First-principles data

alpha-Al2O3 (R-3c), C on O's site next to interstitial H, charge +1, C1 symmetry | RPBE at r2SCAN's lattice | carbon–hydrogen bond distance in the defect center: 1.085 angstrom
a-InGaZnO4 model prepared by cooling at 3 K/ps, O vacancy (charge +1; the missing O was bonded to 1 In, 1 Ga and 1 Zn; nearest metals In at 1.8 Å, Ga at 2.2 Å, Zn at 2.2 Å, Zn at 2.8 Å and Ga at 3.0 Å) | DFT (r2SCAN) (remark: not checked against measurements; a learned potential made the glass; it may ionize in a larger cell; this form is never the stable one in HSE06) | rms EPR linewidth ΔB_rms (whole pattern, In, Ga and H hyperfine structure): 307.2 mT | root-mean-square width of the entire electron spin resonance spectrum arising from indium, gallium and hydrogen hyperfine interactions (neglecting the nucleus that broadens it most): 25.8 mT | unpaired-spin participation ratio relative to the cell size (about 170 atoms): 0.072
beta-gallium oxide (C2/m, no. 12), O-site vacancy (VO), on the O site with 4 Ga neighbours at a mean 2.01 Å, net spin 0 μB at charge +2 and 1 μB at charge +1, in a metastable form at charge +1 | HISS + one-dimensional multiphonon theory with HSE06 coupling (remark: one charge is never the lowest (negative U); from an extrapolated curve; near or past the s-wave limit, so it only shows fast capture; such values missed their lab check badly, and real capture can be far faster) | direct non-radiative multiphonon capture cross-section for electrons at 300 K, defect initially in charge state +2: 5.3e-12 cm²
O-vacancy defect near the SiO2/Si(001) interface, structure 2, 5.2 Å into the amorphous SiO2 from interface 1, at a site bonded to 2 Si | DFT (r2SCAN) (remark: one site in one model; one charge is only metastable; the same calculation in HSE06 missed its lab check) | Fermi energy relative to the Si VBM at which charge states +2 and 0 are equally stable: -0.87 eV | Fermi energy relative to the Si VBM at which charge states +1 and 0 are equally stable: -1.92 eV
AlMe3 adsorbed on Mo(110), with half a layer of O in threefold hollows (2×1), coverage 0.89 per nm², intact | rev-vdW-DF2 (remark: at best metastable, as a reacted form is lower in r2SCAN+rVV10) | closest bonding distance of adsorbate Al to surface O: 1.87 angstrom
one Zn atom on free-standing graphene with a single C vacancy whose 3 rim atoms are replaced by N | HSE06+rVV10 on r2SCAN+rVV10 geometries (remark: not checked against measurements; leaving the opening costs more) | through-sheet diffusion barrier from where the atom lands: 1.11 eV
adsorbed molybdenum cluster of 6 atoms on clean NiAl(110), lowest form found, unreacted with the surface | r2SCAN+rVV10 (remark: this method missed its lab check; a larger cell may hold a lower, longer shape) | binding energy per atom relative to isolated adatoms (positive = bound): 1.52 eV | energy to remove one atom from the cluster as an isolated adatom: 2.35 eV | energy per atom relative to the bulk metal: 1.63 eV | per-atom atomization energy of the supported cluster, to free atoms and the bare surface: 4.35 eV | reaction energy for dissociation into adsorbed fragments of 4 and 2 atoms: 1.47 eV
gas-phase reaction InCl2(NHEt) → InHCl2 + HN=CHMe | ωB97M(2)//PBE0-D3(BJ) (remark: not checked against measurements) | ΔH(298 K) of reaction: 93.2 kJ/mol
amorphous oxide with a metal composition of In:Ga:Zn = 1:1:2, O atom (bonded to 2 In and 2 Zn; 3.07 Å from the defect) at interstitial H (charge -1; as H on metal; nearest metals Zn at 1.7 Å, Zn at 1.7 Å, Zn at 2.7 Å, In at 2.9 Å and Zn at 3.0 Å) | HSE06 on r2SCAN geometries (remark: such values missed their lab check; a learned potential made the glass; usually not the lowest form at this charge) | ¹⁷O NMR quadrupolar coupling parameter C_Q: -3.68 MHz
alpha-germanium, interstitial Si (Si(i)) | DFT (r2SCAN) | Q_Bader(Si), q = +2: 0.33 e | Q_Bader(Si), q = 0: 0.10 e
the gas-phase ion-pair formation e⁻ + TaEtCl3 → TaCl3⁻ + C2H5⁺ + e⁻ | B2GP-PLYP-D3(BJ)//ωB97X-D3(BJ) (remark: not checked against measurements; a ground state's spin is unsure) | E_th (thermochemical, 0 K): 9.60 eV
system of two uncharged Ru atoms in free space, lowest electronic state found, head-on collision, by centre-of-mass energy | scalar-relativistic MP2 (remark: not checked against measurements; far from CCSD(T), as second order isn't enough) | distance of closest approach at 1 eV: 1.559 angstrom | distance of closest approach at 3 eV: 1.529 angstrom
amorphous SiBCN containing 8 atomic percent hydrogen (modeled as Si28B24N54C8H10), one CH4 molecule, at one cell's bottleneck, in a ring of 4 Si, 3 B and 7 N atoms, centred 1.54 Å from the nearest atom of the undisturbed glass, closest contact H to B 1.56 Å | rev-vdW-DF2 on r2SCAN+rVV10 geometries (remark: not checked against measurements; the glass is a bond-switching model; for the intact gas, which may also react with the glass) | E_TS − E_gas for permeation (TS: highest point of the easiest path through the glass, gas: free-gas reference state): 4.70 eV
bare Ru(0001) surface, reaction Ti(NMe2)4 → Ti(NMe2)3* + NMe2* (Ti(NMe2)4 = tetrakis(dimethylamido)titanium) at a full inhibitor layer of acetylacetone (enol) (bound by Hacac → C5H7O2* + ½ H2; 2.5 per nm²), less one molecule per cell,, 1.57 nm² cell | rev-vdW-DF2//r2SCAN+rVV10 (remark: not checked against measurements; from a constrained structure, not a true saddle; the inhibitors move aside, over an unknown barrier) | transition-state energy relative to the separated reactants: 1.25 eV | activation barrier from the adsorbed state: 2.02 eV | E_TS(inhibited) − E_TS(uninhibited), each at its best site: 3.56 eV
amorphous Al2O3 layer between W(110) electrodes, interface 2 | DFT (r2SCAN) (remark: one small model of the interface; the same calculation in HSE06 failed its lab check) | oxide conduction band minimum relative to the Fermi level: 1.12 eV
O-vacancy defect near the interface of an amorphous SiO2 film on amorphous InGaZnO4, 1.3 Å into the amorphous SiO2 from interface 2, total charge +1, reaction: among the atoms of Si-H-Si, a step that breaks In-O, Zn-O, Zn-O, O-Si and Si-H and forms In-O, Zn-O, Si-Si and O-H | hybrid DFT (HSE06) (remark: one path at one site in one model; an end point may not be fully relaxed; the path dips below its end; the products have a lower arrangement; not checked against measurements) | energy change of the reaction (products minus reactants): 2.80 eV
amorphous HfO2 with 6.7×10¹⁴ OH/cm², bis(ethylcyclopentadienyl)ruthenium adsorbed on a full inhibitor layer of (dimethylamino)trimethylsilane (bound by SiMe3(NMe2) + H* → SiC3H9* + C2H7N; 2.5 per nm²), less one molecule per cell,, 1.19 nm² cell, gas at 10 Pa | transition-state theory on HSE06-D3(BJ)//r2SCAN+rVV10 (remark: not checked against measurements; one patch of a glass that a learned potential made; with estimated vibrations) | log₁₀ of the equilibrium fractional surface coverage of the undissociated molecule at 250 °C, reactions excluded: -3.2
(001)-oriented polar orthorhombic HfO2 (space group Pca2_1) between short-circuited (0001)-oriented ruthenium electrodes, 8 cation planes thick, hcp Ru strained to fit the film, abrupt single-domain model, polarization counted from cubic fluorite | r2SCAN+rVV10 (remark: not checked against measurements) | mean cation–anion relative polar displacement along the plane normal in the bulk: 0.29 angstrom
gas-phase dissociative ionization e⁻ + ZrCpMe3 → ZrCpMe2 + CH3⁺ + 2 e⁻ | ωB97M-V//ωB97X-D3(BJ) (remark: not checked against measurements) | E_th (thermochemical, 0 K): 12.83 eV
(0001) surface of LaF3, ligand transfer F* + AlCl(CH3)2 → Cl* + AlF(CH3)2, which hands Cl to a top La atom (originally bonded to 9 F), 1.33 nm² cell | transition-state theory on RPBE//r2SCAN+rVV10 (remark: r2SCAN+rVV10 missed its lab check on barriers; a higher saddle may lie on the way; a lower path may exist; the products lie above the transition state; the saddle may be that of another motion) | log10(k/s⁻¹) from the adsorbed state at 150 °C: 7.8 | log10(k/s⁻¹) from the adsorbed state at 250 °C: 8.8 | log10(k/s⁻¹) from the adsorbed state at 350 °C: 9.5
gaseous GaMe(vinyl), name: methyl(vinyl)gallium | binary-encounter-Bethe (BEB) theory on Hartree-Fock orbitals with an ωB97M-V threshold (remark: not checked against measurements) | total ionization cross section at an incident electron energy of 8 eV: 0.165 Å² | total ionization cross section at an incident electron energy of 10 eV: 0.521 Å² | total ionization cross section at an incident electron energy of 12 eV: 1.23 Å² | total ionization cross section at an incident electron energy of 15 eV: 2.41 Å² | total ionization cross section at an incident electron energy of 20 eV: 4.87 Å² | total ionization cross section at an incident electron energy of 30 eV: 8.20 Å²
interstitial H in amorphous In-Ga oxide (In:Ga = 1:2), 180-atom sample no. 8, Fermi level at the conduction band minimum, against ½H2 | DFT (r2SCAN) (remark: a learned potential made the glass; not checked against measurements; includes a lasting rearrangement of the glass) | lowest formation energy over all sites for a hydroxyl next to two trapped electrons at charge -1: 0.06 eV
the reaction SiCl2OH* → SiCl2* + OH* on Si-terminated hexagonal MoSi2(10-11) | optB88-vdW//rev-vdW-DF2 (remark: the same calculation in rev-vdW-DF2 missed its lab check) | activation barrier relative to the adsorbed reactant: 0.15 eV
transformation of CH3C(O)OOH plus Si2H6 into CH3COOH plus SiH2(OH)(SiH3) under aqueous conditions, undissociated molecules at 1 mol/L in pure water, no explicit solvent | r2SCAN-D4/SMD//B3LYP-D4 (remark: checked against only a few measurements) | reaction free energy at 25 °C: -394.8 kJ/mol
HfSi (Pnma), (201) surface, outer planes as cut: HfSi/Si/Si/HfSi at depths of 0.0/0.6/0.9/1.6 Å, axes: 6.9 × 3.8 × 5.2 Å | RPBE//rev-vdW-DF2 (remark: not checked against measurements) | surface energy (at mid-range chemical potentials): 2.36 J/m2
zinc-blende Si0.5Ge0.5, interstitial Au (Au(i)), an ordered alloy, in the lowest form on its migration path | hybrid DFT (HSE06) (remark: a rival form or path lies close; not checked against measurements) | trace of the relaxation volume tensor for q = -1, E_F at the VBM: 18.5 Å3 | relaxation volume (charge state -1, electron reservoir at the CBM): 21.4 Å3
Ca/Si co-substituted wurtzite GaN with cation-site fractions of 8.33% Ca and 8.33% Si, stress-free, one quasi-random Ga40Ca4Si4N48 cell, lowest unconstrained path found for polarization reversal in 48 formula units | HSE06 on r2SCAN+rVV10 geometries (remark: not checked against measurements) | polarization switching barrier: 88.3 meV per formula unit
hexagonal lanthanum oxide, native O interstitial (O(i)), charge 0, on the O site with 6 La at 2.73 Å | DFT (r2SCAN) | Q_O (Bader, single atom at r = 4.7 Å from the defect centre): -1.36 e | Q_O (Bader, single atom at r = 5.5 Å from the defect centre): -1.36 e
Al1 Au1 (P2_1/m, no. 11), native Al interstitial (Al(i)), cell with β = 92° | RPBE + transition-state theory with r2SCAN vibrations (remark: the same calculation in r2SCAN missed its lab check on diffusion in compounds; a lower path may exist) | log10 of the defect diffusion coefficient D_d in cm²/s at 300 °C across (001): -8.0
WF6 precursor or reactant on a fluorinated hexagonal wurtzite ZnO(10-10) surface with 11.9 fluorine atoms per nm², coverage 0.75 per nm², intact | rev-vdW-DF2//r2SCAN+rVV10 (remark: not checked against measurements; the surface is metastable, as it has a lower form; at best metastable, as a reacted form is lower in r2SCAN+rVV10; a bond of the surface opens) | electronic adsorption energy ΔE_ads, exothermic negative: -0.08 eV
reaction tmm* → CH2CCH2* + CH2* on Cu(111), tmm: trimethylenemethane | harmonic transition-state theory on RPBE//rev-vdW-DF2 (remark: the saddle has no imaginary mode on a rigid slab) | log10 k_fwd (s⁻¹) at 200 °C: -8.7 | log10 k_fwd (s⁻¹) at 300 °C: -4.9 | log10 k_fwd (s⁻¹) at 400 °C: -2.3 | log10(k_rev/s⁻¹) at 300 °C, per site at unit coverages: 9.8
mono-H-terminated Si(111), one H per top-layer Si, etch step (*Si)3SiF + HF(g) → (*Si)2SiF2 + *SiH (HF breaking the Si-Si back bond), 1.15 nm² cell | HSE06-D3(BJ)//r2SCAN+rVV10 (remark: r2SCAN+rVV10 missed its lab check on barriers) | activation energy from the adsorbed state: 1.99 eV | transition-state energy relative to the separated reactants: 1.71 eV | E_a,rev: 2.13 eV